Simulation summary

shorted FeCAP made of (111)-oriented Pca21 Hf₀.₅Zr₀.₅O₂ and Ru(0001) electrodes, 6 cation planes thick, ordered alloy, hcp Ru strained to fit the film, abrupt single-domain model, polarization counted from cubic fluorite, polarized from bottom to top, with one O vacancy just above cation plane 5 from the bottom (by its place in the cubic fluorite), on a site that is threefold in the bulk, one per 45 Å², neutral cell
functional: PBEsol with a finer k-mesh on r²SCAN+rVV10 geometries
remark: not checked against measurements
uncorrected vacancy formation energy referenced to O₂ at 0 K: 5.10 eV